First-principles data

formula	symmetry	case	method	remark	result
Ta3Nb2Se4	Cm	-	SCAN+rVV10	doubtful: it includes the strain energy of another functional's geometry	E_f -0.58 eV per atom
PtNi₃Si₄	P2₁/m	(001) slab, 11.3 Å film	DFT-HSE06	-	N(E) within ~0.2 eV of EF 0.219 states/eV per atom
Hf3Zr3O2	P1	-	DFT-r2SCAN	-	E_f -1.53 eV per atom
Pb₅SnS₄Se₂	Pm	neutral selenium-site vacancy (next to 6 Pb), 24-atom cell	DFT-r2SCAN	doubtful: the cells may differ in a second way, such as a distortion that only some of them made, so their differences needn't come from the stated change	maximum displacement of a host atom from its unrelaxed position 0.595 Å
Nb₃In	Pm3̄n	substitutional hafnium impurity at the niobium site, 1 in 24	DFT-PBEsol	-	energy of substitution -0.16 eV
MoTlOCl4	C2	-	r2SCAN+rVV10	-	mean layer spacing 5.558 Å
TlHF₂	I4/mcm	(100) slab, 8.8 Å film	DFT (LDA)	-	electron affinity χ 3.67 eV
Ag5Pb2O6	P-31m	neutral Ag vacancy (6-fold site), 26-atom cell, from the pure elements	TPSS	doubtful: it includes the strain energy of another functional's geometry	E_f 0.46 eV